Relaxed structures from a DFT study of Ti5Si3 (P63/mcm); Mn5Si3-type structure, in shear on (01-10) along [0001]

They can include metastable forms, forms that only their symmetry keeps from distorting, and reference structures, such as a clean host or a free molecule. Many lattices were held, and may come from another functional.

The crystal (Ti5Si3), relaxed in r2SCAN with its shear strain held at 1.4% and its other strains free:
{"group": "C2/c", "cell": {"a": 12.899, "b": 7.446, "c": 5.111, "beta": 90.8}, "sites": [["Si", "4e", 0, 0.3918, 0.25], ["Si", "8f", 0.1959, 0.1959, 0.7491], ["Ti", "4e", 0, 0.2507, 0.75], ["Ti", "8f", 0.1254, 0.1254, 0.2476], ["Ti", "8f", 0.1667, 0.4997, 0]]}

The crystal (Ti5Si3), relaxed in r2SCAN with its shear strain held at 3.5% and its other strains free:
{"group": "C2/c", "cell": {"a": 12.912, "b": 7.444, "c": 5.113, "beta": 92.0}, "sites": [["Si", "4e", 0, 0.3918, 0.75], ["Si", "8f", 0.1958, 0.196, 0.2469], ["Ti", "4e", 0, 0.2505, 0.25], ["Ti", "8f", 0.1254, 0.1255, 0.7439], ["Ti", "8f", 0.1667, 0.4991, 0.5]]}

The crystal (Ti5Si3), relaxed in r2SCAN with its shear strain held at 7% and its other strains free:
{"group": "C2/c", "cell": {"a": 12.952, "b": 7.437, "c": 5.119, "beta": 94.0}, "sites": [["Si", "4e", 0, 0.3917, 0.75], ["Si", "8f", 0.1956, 0.196, 0.2428], ["Ti", "4e", 0, 0.2496, 0.25], ["Ti", "8f", 0.1255, 0.1256, 0.7372], ["Ti", "8f", 0.167, 0.4978, 0.4996]]}

The crystal (Ti5Si3), relaxed in r2SCAN with its shear strain held at 10.5% and its other strains free:
{"group": "C2/c", "cell": {"a": 13.025, "b": 7.426, "c": 5.129, "beta": 95.97}, "sites": [["Si", "4e", 0, 0.3916, 0.75], ["Si", "8f", 0.1952, 0.1962, 0.2396], ["Ti", "4e", 0, 0.248, 0.25], ["Ti", "8f", 0.1255, 0.1259, 0.7312], ["Ti", "8f", 0.1673, 0.4967, 0.4987]]}

The crystal (Ti5Si3), relaxed in r2SCAN with its shear strain held at 14% and its other strains free:
{"group": "C2/c", "cell": {"a": 13.124, "b": 7.41, "c": 5.142, "beta": 97.91}, "sites": [["Si", "4e", 0, 0.3916, 0.75], ["Si", "8f", 0.1946, 0.1963, 0.2379], ["Ti", "4e", 0, 0.2459, 0.25], ["Ti", "8f", 0.1256, 0.1263, 0.7268], ["Ti", "8f", 0.1679, 0.4962, 0.4972]]}

The crystal (Ti5Si3), relaxed in r2SCAN with its shear strain held at 17.5% and its other strains free:
{"group": "C2/c", "cell": {"a": 13.261, "b": 7.4, "c": 5.15, "beta": 99.8}, "sites": [["Si", "4e", 0, 0.3911, 0.75], ["Si", "8f", 0.1937, 0.1963, 0.2416], ["Ti", "4e", 0, 0.2455, 0.25], ["Ti", "8f", 0.126, 0.1274, 0.7255], ["Ti", "8f", 0.1688, 0.4982, 0.4941]]}

The crystal (Ti5Si3), relaxed in r2SCAN with its shear strain held at 21% and its other strains free:
{"group": "C2/c", "cell": {"a": 13.439, "b": 7.391, "c": 5.154, "beta": 101.63}, "sites": [["Si", "4e", 0, 0.3908, 0.75], ["Si", "8f", 0.1925, 0.196, 0.2501], ["Ti", "4e", 0, 0.245, 0.25], ["Ti", "8f", 0.1274, 0.1294, 0.727], ["Ti", "8f", 0.1698, 0.4976, 0.9906]]}

The crystal (Ti5Si3), relaxed in r2SCAN with its shear strain held at 22.75% and its other strains free:
{"group": "C2/c", "cell": {"a": 13.522, "b": 7.382, "c": 5.163, "beta": 102.53}, "sites": [["Si", "4e", 0, 0.3909, 0.75], ["Si", "8f", 0.192, 0.1961, 0.2527], ["Ti", "4e", 0, 0.245, 0.25], ["Ti", "8f", 0.1277, 0.13, 0.7268], ["Ti", "8f", 0.171, 0.4953, 0.9865]]}

The crystal (Ti5Si3), relaxed in r2SCAN with its shear strain held at 28% and its other strains free:
{"group": "C2/c", "cell": {"a": 13.675, "b": 7.391, "c": 5.208, "beta": 105.31}, "sites": [["Si", "4e", 0, 0.3885, 0.75], ["Si", "8f", 0.191, 0.1991, 0.2652], ["Ti", "4e", 0, 0.2572, 0.25], ["Ti", "8f", 0.1255, 0.1255, 0.7254], ["Ti", "8f", 0.1789, 0.4781, 0.9624]]}

The crystal (Ti5Si3), relaxed in r2SCAN with its shear strain held at 26.25% and its other strains free:
{"group": "C2/c", "cell": {"a": 13.648, "b": 7.382, "c": 5.188, "beta": 104.36}, "sites": [["Si", "4e", 0, 0.3906, 0.75], ["Si", "8f", 0.1912, 0.1975, 0.2618], ["Ti", "4e", 0, 0.2512, 0.25], ["Ti", "8f", 0.1267, 0.1283, 0.7266], ["Ti", "8f", 0.176, 0.4848, 0.9718]]}

The crystal (Ti5Si3), relaxed in r2SCAN with its shear strain held at 25.38% and its other strains free:
{"group": "C2/c", "cell": {"a": 13.638, "b": 7.376, "c": 5.177, "beta": 103.89}, "sites": [["Si", "4e", 0, 0.391, 0.75], ["Si", "8f", 0.1913, 0.1965, 0.259], ["Ti", "4e", 0, 0.2473, 0.25], ["Ti", "8f", 0.128, 0.1303, 0.7274], ["Ti", "8f", 0.1738, 0.4894, 0.9779]]}

The crystal (Ti5Si3), relaxed in r2SCAN with its shear strain held at 24.5% and its other strains free:
{"group": "C2/c", "cell": {"a": 13.608, "b": 7.377, "c": 5.169, "beta": 103.43}, "sites": [["Si", "4e", 0, 0.3909, 0.75], ["Si", "8f", 0.1914, 0.1962, 0.257], ["Ti", "4e", 0, 0.2459, 0.25], ["Ti", "8f", 0.1281, 0.1306, 0.7274], ["Ti", "8f", 0.1725, 0.492, 0.9818]]}

The crystal (Ti5Si3), relaxed in PBEsol with its shear strain held at 1.4% and its other strains free:
{"group": "C2/c", "cell": {"a": 12.831, "b": 7.406, "c": 5.069, "beta": 90.8}, "sites": [["Si", "4e", 0, 0.3924, 0.25], ["Si", "8f", 0.1962, 0.1962, 0.7486], ["Ti", "4e", 0, 0.2497, 0.75], ["Ti", "8f", 0.1249, 0.1249, 0.2474], ["Ti", "8f", 0.1667, 0.4996, 0]]}

The crystal (Ti5Si3), relaxed in PBEsol with its shear strain held at 3.5% and its other strains free:
{"group": "C2/c", "cell": {"a": 12.842, "b": 7.404, "c": 5.071, "beta": 92.0}, "sites": [["Si", "4e", 0, 0.3924, 0.25], ["Si", "8f", 0.1961, 0.1963, 0.7461], ["Ti", "4e", 0, 0.2495, 0.75], ["Ti", "8f", 0.1249, 0.1249, 0.2432], ["Ti", "8f", 0.1668, 0.4988, 0.9999]]}

The crystal (Ti5Si3), relaxed in PBEsol with its shear strain held at 7% and its other strains free:
{"group": "C2/c", "cell": {"a": 12.881, "b": 7.397, "c": 5.077, "beta": 94.0}, "sites": [["Si", "4e", 0, 0.3923, 0.75], ["Si", "8f", 0.1959, 0.1964, 0.2411], ["Ti", "4e", 0, 0.2485, 0.25], ["Ti", "8f", 0.125, 0.125, 0.7357], ["Ti", "8f", 0.167, 0.4972, 0.4996]]}

The crystal (Ti5Si3), relaxed in PBEsol with its shear strain held at 10.5% and its other strains free:
{"group": "C2/c", "cell": {"a": 12.946, "b": 7.385, "c": 5.089, "beta": 95.97}, "sites": [["Si", "4e", 0, 0.3922, 0.75], ["Si", "8f", 0.1955, 0.1966, 0.2361], ["Ti", "4e", 0, 0.2467, 0.25], ["Ti", "8f", 0.125, 0.1252, 0.7285], ["Ti", "8f", 0.1674, 0.4955, 0.4987]]}

The crystal (Ti5Si3), relaxed in PBEsol with its shear strain held at 14% and its other strains free:
{"group": "C2/c", "cell": {"a": 13.028, "b": 7.371, "c": 5.103, "beta": 97.92}, "sites": [["Si", "4e", 0, 0.3919, 0.75], ["Si", "8f", 0.1949, 0.197, 0.2313], ["Ti", "4e", 0, 0.2449, 0.25], ["Ti", "8f", 0.1247, 0.1251, 0.722], ["Ti", "8f", 0.168, 0.4938, 0.497]]}

The crystal (Ti5Si3), relaxed in PBEsol with its shear strain held at 17.5% and its other strains free:
{"group": "C2/c", "cell": {"a": 13.157, "b": 7.365, "c": 5.11, "beta": 99.82}, "sites": [["Si", "4e", 0, 0.3912, 0.25], ["Si", "8f", 0.194, 0.1969, 0.7338], ["Ti", "4e", 0, 0.245, 0.75], ["Ti", "8f", 0.1252, 0.126, 0.22], ["Ti", "8f", 0.1689, 0.4954, 0.9943]]}

The crystal (Ti5Si3), relaxed in PBEsol with its shear strain held at 21% and its other strains free:
{"group": "C2/c", "cell": {"a": 13.34, "b": 7.359, "c": 5.109, "beta": 101.65}, "sites": [["Si", "4e", 0, 0.3908, 0.75], ["Si", "8f", 0.1928, 0.1965, 0.2423], ["Ti", "4e", 0, 0.2441, 0.25], ["Ti", "8f", 0.1263, 0.1279, 0.7215], ["Ti", "8f", 0.1698, 0.4995, 0.4909]]}

The crystal (Ti5Si3), relaxed in PBEsol with its shear strain held at 28% and its other strains free:
{"group": "C2/c", "cell": {"a": 13.592, "b": 7.365, "c": 5.147, "beta": 105.32}, "sites": [["Si", "4e", 0, 0.3891, 0.75], ["Si", "8f", 0.1907, 0.1991, 0.2646], ["Ti", "4e", 0, 0.2559, 0.25], ["Ti", "8f", 0.1253, 0.1252, 0.7247], ["Ti", "8f", 0.1791, 0.4786, 0.9615]]}

The crystal (Ti5Si3), relaxed in PBEsol with its shear strain held at 26.25% and its other strains free:
{"group": "C2/c", "cell": {"a": 13.579, "b": 7.353, "c": 5.124, "beta": 104.36}, "sites": [["Si", "4e", 0, 0.3913, 0.75], ["Si", "8f", 0.1911, 0.1973, 0.2598], ["Ti", "4e", 0, 0.2481, 0.25], ["Ti", "8f", 0.1273, 0.1289, 0.7258], ["Ti", "8f", 0.1752, 0.487, 0.9733]]}

The crystal (Ti5Si3), relaxed in PBEsol with its shear strain held at 25.38% and its other strains free:
{"group": "C2/c", "cell": {"a": 13.545, "b": 7.351, "c": 5.12, "beta": 103.91}, "sites": [["Si", "4e", 0, 0.3914, 0.75], ["Si", "8f", 0.1913, 0.1969, 0.2563], ["Ti", "4e", 0, 0.2467, 0.25], ["Ti", "8f", 0.1273, 0.1292, 0.7249], ["Ti", "8f", 0.174, 0.4901, 0.9772]]}

The crystal (Ti5Si3), relaxed in PBEsol with its shear strain held at 24.5% and its other strains free:
{"group": "C2/c", "cell": {"a": 13.525, "b": 7.347, "c": 5.114, "beta": 103.44}, "sites": [["Si", "4e", 0, 0.3916, 0.75], ["Si", "8f", 0.1915, 0.1964, 0.2545], ["Ti", "4e", 0, 0.2444, 0.25], ["Ti", "8f", 0.1278, 0.1301, 0.7255], ["Ti", "8f", 0.1725, 0.493, 0.9819]]}

The crystal (Ti5Si3), relaxed in PBEsol with its shear strain held at 23.23% and its other strains free:
{"group": "C2/c", "cell": {"a": 13.464, "b": 7.348, "c": 5.112, "beta": 102.79}, "sites": [["Si", "4e", 0, 0.3915, 0.75], ["Si", "8f", 0.1919, 0.1963, 0.2505], ["Ti", "4e", 0, 0.2435, 0.25], ["Ti", "8f", 0.1274, 0.1297, 0.7246], ["Ti", "8f", 0.1713, 0.496, 0.9859]]}

The crystal (Ti5Si3), relaxed in RPBE with its shear strain held at 1.4% and its other strains free:
{"group": "C2/c", "cell": {"a": 13.021, "b": 7.516, "c": 5.17, "beta": 90.8}, "sites": [["Si", "4e", 0, 0.3918, 0.75], ["Si", "8f", 0.1959, 0.1959, 0.249], ["Ti", "4e", 0, 0.2509, 0.25], ["Ti", "8f", 0.1255, 0.1255, 0.7475], ["Ti", "8f", 0.1667, 0.4997, 0.5]]}

The crystal (Ti5Si3), relaxed in RPBE with its shear strain held at 3.5% and its other strains free:
{"group": "C2/c", "cell": {"a": 13.033, "b": 7.514, "c": 5.172, "beta": 92.0}, "sites": [["Si", "4e", 0, 0.3918, 0.75], ["Si", "8f", 0.1958, 0.196, 0.2466], ["Ti", "4e", 0, 0.2507, 0.25], ["Ti", "8f", 0.1255, 0.1255, 0.7436], ["Ti", "8f", 0.1667, 0.4989, 0.5]]}

The crystal (Ti5Si3), relaxed in RPBE with its shear strain held at 7% and its other strains free:
{"group": "C2/c", "cell": {"a": 13.074, "b": 7.507, "c": 5.178, "beta": 94.0}, "sites": [["Si", "4e", 0, 0.3917, 0.75], ["Si", "8f", 0.1956, 0.1961, 0.2425], ["Ti", "4e", 0, 0.2498, 0.25], ["Ti", "8f", 0.1255, 0.1256, 0.737], ["Ti", "8f", 0.167, 0.4977, 0.4996]]}

The crystal (Ti5Si3), relaxed in RPBE with its shear strain held at 10.5% and its other strains free:
{"group": "C2/c", "cell": {"a": 13.145, "b": 7.495, "c": 5.189, "beta": 95.97}, "sites": [["Si", "4e", 0, 0.3917, 0.75], ["Si", "8f", 0.1952, 0.1963, 0.2383], ["Ti", "4e", 0, 0.2481, 0.25], ["Ti", "8f", 0.1256, 0.1259, 0.7303], ["Ti", "8f", 0.1674, 0.4963, 0.499]]}

The crystal (Ti5Si3), relaxed in RPBE with its shear strain held at 14% and its other strains free:
{"group": "C2/c", "cell": {"a": 13.239, "b": 7.48, "c": 5.204, "beta": 97.91}, "sites": [["Si", "4e", 0, 0.3914, 0.75], ["Si", "8f", 0.1946, 0.1965, 0.2352], ["Ti", "4e", 0, 0.2465, 0.25], ["Ti", "8f", 0.1255, 0.126, 0.725], ["Ti", "8f", 0.168, 0.4953, 0.4971]]}

The crystal (Ti5Si3), relaxed in RPBE with its shear strain held at 17.5% and its other strains free:
{"group": "C2/c", "cell": {"a": 13.374, "b": 7.472, "c": 5.213, "beta": 99.81}, "sites": [["Si", "4e", 0, 0.3909, 0.75], ["Si", "8f", 0.1937, 0.1965, 0.238], ["Ti", "4e", 0, 0.2464, 0.25], ["Ti", "8f", 0.1259, 0.1269, 0.7233], ["Ti", "8f", 0.1689, 0.4971, 0.4943]]}

The crystal (Ti5Si3), relaxed in RPBE with its shear strain held at 21% and its other strains free:
{"group": "C2/c", "cell": {"a": 13.556, "b": 7.462, "c": 5.217, "beta": 101.63}, "sites": [["Si", "4e", 0, 0.3906, 0.75], ["Si", "8f", 0.1925, 0.1962, 0.2465], ["Ti", "4e", 0, 0.2458, 0.25], ["Ti", "8f", 0.1272, 0.1289, 0.725], ["Ti", "8f", 0.1699, 0.4986, 0.9905]]}

The crystal (Ti5Si3), relaxed in RPBE with its shear strain held at 28% and its other strains free:
{"group": "C2/c", "cell": {"a": 13.793, "b": 7.469, "c": 5.269, "beta": 105.32}, "sites": [["Si", "4e", 0, 0.3878, 0.75], ["Si", "8f", 0.1909, 0.1995, 0.2631], ["Ti", "4e", 0, 0.2587, 0.25], ["Ti", "8f", 0.1253, 0.1249, 0.7245], ["Ti", "8f", 0.179, 0.4788, 0.962]]}

The crystal (Ti5Si3), relaxed in RPBE with its shear strain held at 26.25% and its other strains free:
{"group": "C2/c", "cell": {"a": 13.769, "b": 7.458, "c": 5.248, "beta": 104.37}, "sites": [["Si", "4e", 0, 0.3901, 0.75], ["Si", "8f", 0.191, 0.1977, 0.2596], ["Ti", "4e", 0, 0.2524, 0.25], ["Ti", "8f", 0.1267, 0.128, 0.7256], ["Ti", "8f", 0.176, 0.4856, 0.9719]]}

The crystal (Ti5Si3), relaxed in RPBE with its shear strain held at 25.38% and its other strains free:
{"group": "C2/c", "cell": {"a": 13.756, "b": 7.452, "c": 5.239, "beta": 103.9}, "sites": [["Si", "4e", 0, 0.3907, 0.75], ["Si", "8f", 0.1912, 0.1968, 0.2562], ["Ti", "4e", 0, 0.249, 0.25], ["Ti", "8f", 0.1276, 0.1295, 0.7258], ["Ti", "8f", 0.1741, 0.4899, 0.9773]]}

The crystal (Ti5Si3), relaxed in RPBE with its shear strain held at 24.5% and its other strains free:
{"group": "C2/c", "cell": {"a": 13.725, "b": 7.452, "c": 5.232, "beta": 103.44}, "sites": [["Si", "4e", 0, 0.3906, 0.75], ["Si", "8f", 0.1914, 0.1966, 0.2541], ["Ti", "4e", 0, 0.2475, 0.25], ["Ti", "8f", 0.1276, 0.1297, 0.7256], ["Ti", "8f", 0.1728, 0.4925, 0.9812]]}

The crystal (Ti5Si3), relaxed in RPBE with its shear strain held at 23.5% and its other strains free:
{"group": "C2/c", "cell": {"a": 13.679, "b": 7.453, "c": 5.227, "beta": 102.92}, "sites": [["Si", "4e", 0, 0.3907, 0.75], ["Si", "8f", 0.1917, 0.1964, 0.2511], ["Ti", "4e", 0, 0.2463, 0.25], ["Ti", "8f", 0.1276, 0.1297, 0.7253], ["Ti", "8f", 0.1718, 0.4951, 0.9846]]}
